Computed values

hexagonal CoAl6Ge2 in P-62m, #189 was studied in r2SCAN meta-GGA, where its (1/ρ)(dρ/dT) at 300 K equals 0.37 % per K, its electrical resistivity at 77 K equals 2.2 μΩ-cm, its 8 nm wire resistivity at 300 K along the best of three axes equals 18 μΩ-cm, its electronic mean free path λ at T = 300 K weighted by contribution to the current equals 14 nm, its Drude lifetime τD at T = 300 K equals 14 fs and its electronic thermal conductivity from the Wiedemann–Franz law at 300 K equals 51 W/(m K).